a single O adatom on Au(111) was studied in r2SCAN+rVV10, where its closest Au separation at the diffusion saddle point (lowest-barrier hop) equals 2.06 Å, its adatom z coordinate at the saddle point of the easiest hop, with the clean surface's topmost atom at z = 0 equals 1.27 Å, its Bader charge at the transition state for the most favourable hop equals -0.80 e and its abs(m_s) of the adatom from Hirshfeld partitioning, saddle point of the lowest-barrier hop equals 0.00 μ_B.